Simulation summary

silicon (100)-(2×1) with a single bromine on each dimer atom, after 5.1 Br per nm² are replaced by fluorine, 1.18 nm² cell; r2SCAN+rVV10 (remark: this method missed its lab check on level shifts); energy of the highest occupied electronic state in the slab's upper half, with the vacuum level at zero -6.45 eV; LUMO energy of the top half of the slab with respect to the vacuum level -5.21 eV
monoclinic HfO2 in P21/c, Ag on Hf's site, charge +2, spin 1/2, about C1 symmetry, nucleus: Ag with 6 O at 1.95 to 2.10 Å, part of the defect, 2.84 Å from the atom with the most spin; r2SCAN on HSE06 geometries (remark: transition-metal guests' couplings missed their lab check); isotropic ¹⁰⁷Ag hf constant 3.00 MHz; anisotropic ¹⁰⁷Ag hyperfine constant b (A∥ = a + 2b) 0.23 MHz
Ca-W co-doped Pbcn HfO2 (6.25 cat.% Ca, 6.25 cat.% W), stress-free, one quasi-random Hf28Ca2W2O64 cell; r2SCAN+rVV10; cell volume normalized per cation site 36.55 Å3
zinc-blende BAs, migration of the Sn interstitial, path: the lowest for long-range travel, charge 0; r²SCAN (remark: not checked against measurements); energy barrier to migration with the cell volume changed hydrostatically by -1.5% 2.698 eV; energy barrier to migration with the cell volume changed hydrostatically by +1.5% 2.866 eV; activation energy for migration in the most favorable orientation, (001) biaxial strain of -2% 2.884 eV; activation energy for migration in the most favorable orientation, (001) biaxial strain of +2% 3.059 eV; Em under [110] uniaxial stress at -1% strain (most favourable orientation) 2.819 eV; Em under [110] uniaxial stress at +1% strain (most favourable orientation) 2.896 eV
the reaction H2* → 2 H* on Ru/Si-terminated CsCl-type RuSi(110) precovered with 14.4 H per nm², 0.97 nm² cell; rev-vdW-DF2 (remark: getting through the layer probably has a higher barrier); hydrogen–hydrogen distance in the transition structure (bond being broken) 1.25 angstrom; modulus of the imaginary harmonic frequency of the transition structure on a rigid slab 749 cm^-1; net charge on the adsorbate at the saddle point (Bader partitioning) -0.12 e; ZPE correction to the forward barrier 0.02 eV
amorphous phase of In-Ga-Zn-O with 2:3:1 cation stoichiometry, O atom (bonded to 2 In and 1 Ga; 2.55 Å from the defect) at an O vacancy holding one H (charge +1; as H on metal; the missing O was bonded to 1 In, 2 Ga and 1 Zn; nearest metals Ga at 2.0 Å, Zn at 2.1 Å, In at 2.3 Å, Ga at 2.4 Å and Ga at 3.4 Å); r²SCAN (remark: not checked against measurements; a learned potential made the glass; includes a lasting rearrangement of the glass; without the cell's charged background, about 0.2 eV higher per unit of positive charge; with the core hole its sign may differ); O 1s XPS binding energy shift (initial-state approximation) referenced to the mean of all O sites in the defect-free film -0.11 eV; initial-state ΔBE(O 1s) vs. the same atom without the defect -0.08 eV
Rh2Si in Pnma, Co2Si-type structure, axes b < a < c, in tension along [010], other stresses relaxed; r²SCAN (remark: past the first instability in r2SCAN); σ_true (tension, ε = 12.5%) 18.5 GPa; σ_true (tension, ε = 15%) 20.2 GPa; σ_true (tension, ε = 17.5%) 21.2 GPa; σ_true (tension, ε = 18.2%) 21.2 GPa; σ_true (tension, ε = 18.8%) 21.0 GPa; σ_true (tension, ε = 19.4%) 20.8 GPa
hydroxylated α-Al2O3(1-102) (4.1 terminal OH/nm², 4.1 bridging OH/nm²), Cl atom (in ClH2Si; bonded to Si) of reacted SiH2Cl2 (split into ClH2Si (on O) and Cl (on Al)), coverage 0.82 per nm²; r2SCAN on r2SCAN+rVV10 geometries (remark: other products may be lower); ground-state q_Bader(Cl) -0.77 e; Bader charge on core-ionised Cl, counting the hole's positive charge -0.01 e; ΔN_Bader of the adsorbate (core-hole state minus ground state, overestimates charge transfer) 0.13
SiC in P63mc, (10-10) cleavage, 6H polytype; r²SCAN (remark: this method missed its lab check; may depend on the slab's thickness; leaves out plastic flow and lattice trapping); ideally brittle (Griffith) mode I toughness, minimised over crack front orientation 1.81 MPa m^0.5; ideally brittle (Griffith) mode I toughness, maximised over crack front orientation 1.85 MPa m^0.5
Ga_Si near the interface of the Si3N4-capped polar faces of Al0.25Ga0.75N, 2.8 Å into the amorphous Si3N4 from interface 2, the N face, (000-1), of Al0.25Ga0.75N against Si3N4, at a site bonded to 4 N; TASK (remark: one site in one model; shallow levels aren't counted); most stable defect charge state with the Fermi energy at the valence-band maximum of Al0.25Ga0.75N 1 e; stable defect charge state at EF = EC of Al0.25Ga0.75N -1 e
amorphous Ga-Zn oxide (Ga:Zn = 5:1), Ga atom (bonded to 4 O at 1.81 to 1.85 Å), defect-free, quenched sample 5; LAK on r2SCAN geometries (remark: such values missed their lab check; a learned potential made the glass); ⁷¹Ga quadrupole coupling C_Q (eQV_zz/h) 13.3 MHz
7 at.% F-doped silica glass (SiOF) modeled as Si36F8O68, reaction Si-O + H2S → Si-SH + H-O of one molecule with one Si-O bond, at one 1.63 Å bond picked for a low product, with the attacked Si bonded to 4 O, and the leaving O to 2 Si at an angle of 128° to the bond; r2SCAN on r2SCAN+rVV10 geometries (remark: not checked against measurements; the glass is a bond-switching model); reactant complex energy with respect to the isolated molecule and the empty glass 0.35 eV